formula & symmetry & functional & result \\
\hline
Ag$_{3}$NaGe$_{2}$S$_{6}$ & P1 & MACE-MPA-0 (machine-learned potential) & Hill shear modulus 10.68 GPa; VRH-averaged elastic modulus E 29.47 GPa; highest zone-center phonon frequency of the computed cell 389.6 1/cm; Poisson's ratio (Hill) 0.380; longitudinal acoustic velocity (polycrystalline average) 3.724 km s⁻¹; v$_{t}$ (polycrystal) 1.640 km s⁻¹ \\
Ga$_{3}$InCu$_{4}$O$_{8}$ & P2/m & SevenNet-0 (machine-learned potential) & Hill shear modulus 39.28 GPa; VRH-averaged elastic modulus E 107.8 GPa; Poisson's ratio (Hill) 0.372 \\